bare Cu(111), reaction HfCp(NMe2)3 → Hf(C5H5)(NMe2)2* + NMe2* (HfCp(NMe2)3 = (cyclopentadienyl)tris(dimethylamido)hafnium) at a full inhibitor layer of hexanethiol (bound by HexSH → C6H13S* + ½ H2; 6.1 per nm²), 1.48 nm² cell, gas at 10 Pa by transition-state theory on r²SCAN+rVV10 (remark: not checked against measurements; a surface atom is drawn up, over an unknown barrier; from a constrained structure, not a true saddle; its electronic state is in doubt; with estimated vibrations) => log10 of the prefactor of the reaction from the adsorbed state in s⁻¹ at 250 °C 9.8, log10 of the first-order rate constant for reaction of the adsorbed species, in s⁻¹, at 250 °C -31.3
Ti(NMe2)4 adsorbed on Si(100)-(2×1), with one F on each dimer atom, adsorbed without dissociation, 0.85/nm² by r²SCAN+rVV10 (remark: not checked against measurements; partly dissociated, with a bond stretched by over 18%; at best metastable, as a reacted form is lower in r2SCAN+rVV10) => adsorption energy (negative if bound) -1.33 eV
gaseous GaH(OH)2, name: hydridodihydroxogallium by ωB97M-V without VV10//ωB97X-D3(BJ) (remark: not checked against measurements) => static isotropic electronic polarizability α_iso 5.47 Å3
gas-phase dissociative electron attachment e⁻ + WOF4(OMe2) → WOF4⁻ + Me2O by B2GP-PLYP-D3(BJ)//ωB97X-D3(BJ) (remark: not checked against measurements) => reaction threshold energy from thermochemistry at 0 K -1.31 eV
clean Mo(110), reaction MoO2Cl2 → MoO2Cl2* (between the inhibitors) at a full inhibitor layer of butanal (bound by butanal → C4H7O* + ½ H2; 5.9 per nm²), 1.54 nm² supercell, gas pressure 10 Pa by transition-state theory on rev-vdW-DF2//r²SCAN+rVV10 (remark: not checked against measurements; from a constrained structure, not a true saddle; the top may be a constrained point on the way into the layer; with estimated vibrations) => base-10 logarithm of the reactive sticking coefficient, 400 °C -11.6
the reaction CHNH2* → CNH2* + H* on Ni-terminated δ-Ni2Si(100) (axes b < a < c) by rev-vdW-DF2 (remark: this method missed its lab check) => transition-state energy relative to the adsorbed reactant 0.77 eV
α-cristobalite SiO2(101) surface with a single-silanol density of 4.9 nm⁻², reaction O-SiMe3* + O → O-SiMe2(CH2)* + OH (hydrogen abstraction by a radical; following O-H* + SiMe3(NMe2) → O-SiMe3* + HNMe2; the grafted Si is bonded to one O of the surface), 1.63 nm² surface cell by r²SCAN+rVV10 => ΔZPE‡ (transition state minus adsorbed state) -0.11 eV, change in the transition-state energy on including ZPE, versus separated reactants -0.13 eV, zero-point correction to E_ads before reaction -0.02 eV, zero-point vibrational energy (ZPVE) correction to the reaction energy between separated reactants and separated products -0.14 eV
amorphous TiO2 surface bearing 4.1 OH groups per nm², (ethylcyclopentadienyl)(pyrrolyl)ruthenium adsorbed, 1.46 nm² supercell, gas pressure 10 Pa by transition-state theory on r²SCAN+rVV10 (remark: not checked against measurements; one patch of a glass that a learned potential made) => log₁₀ of the equilibrium fractional surface coverage of the undissociated molecule at 250 °C, reactions excluded 0.0
SiH2Br adsorbed on Si-terminated Mo3Si(110) by rev-vdW-DF2 => net Bader charge of the adsorbate -0.38 e, adsorption-induced work function shift Δφ for a surface area of 1.35 nm² per adsorbate 0.28 eV, ω_max of the adsorbate (harmonic) 2099 cm⁻¹
monoclinic B4C in Cm, Ni_{i} by HSE06 => Ni–C nearest-neighbour bond length for charge +2 2.01 Å, Ni–B nearest-neighbour bond length for charge +1 1.99 Å, Ni–B nearest-neighbour bond length for charge 0 2.00 Å, Ni–B nearest-neighbour bond length for charge -2 1.94 Å
gas-phase reaction LaCp2(OtBu) → LaCp2 + OtBu by a collision-limit estimate on ωB97M(2)//PBE0-D3(BJ) (remark: not checked against measurements) => log10 of an upper bound on the high-pressure rate constant in s⁻¹ at 200 °C -35.5, log10 of an upper bound on the high-pressure rate constant in s⁻¹ at 300 °C -26.2, log10 of an upper bound on the high-pressure rate constant in s⁻¹ at 400 °C -19.6
cubic W in Im-3m, zinc replacing tungsten at the pure edge (1/2)⟨111⟩ dislocation, dislocation with b = 1/2⟨111⟩ lying along ⟨112⟩ in the (110) slip plane, defect–image distance 7.7 Å along the line by r²SCAN on PBEsol geometries (remark: this method missed its lab check) => segregation energy to the dislocation, sign chosen so that positive means attraction 1.22 eV